Calculated properties

Q: What does r²SCAN give for SrMgGaGe<sub>2</sub> [I-4m2, no. 119]?
A: The elastic constant C33 is 75.70 GPa, the elastic constant C44 is 15.02 GPa, the Drude plasma energy (mean over directions) is 4.552 eV, the Drude plasma energy (in the basal plane) is 3.192 eV, the Drude plasma energy (along c) is 6.464 eV and the resistivity times mean free path, ρλ (mean over directions) is 19.00 10⁻¹⁶ Ω m².

Task: estimate the GGA-PBEsol result for GaAl<sub>3</sub>As<sub>3</sub>Sb [R3m, no. 160].
Answer: elastic constant C33 128.8 GPa, elastic constant C44 32.79 GPa, highest zone-centre vibration of the computed cell 367.5 cm⁻¹, Poisson's ratio (Hill average) 0.264, Vickers hardness (empirical estimate) 5.551 GPa and longitudinal speed of sound in a polycrystal 5.196 km/s

Task: estimate the GGA-PBEsol result for Hf2WSn3 [R-3m].
Answer: elastic constant C33 239.7 GPa, elastic constant C44 47.95 GPa, Poisson's ratio (Hill average) 0.398, longitudinal speed of sound in a polycrystal 3.670 km/s, transverse speed of sound in a polycrystal 1.508 km/s and elastic Debye temperature 183.1 K

Task: estimate the HSE result for BaLa2Ga3 [P4/mmm].
Answer: elastic constant C33 68.93 GPa, elastic constant C44 31.90 GPa, Poisson's ratio (Hill average) 0.250, longitudinal speed of sound in a polycrystal 3.594 km/s, transverse speed of sound in a polycrystal 2.076 km/s and elastic Debye temperature 223.1 K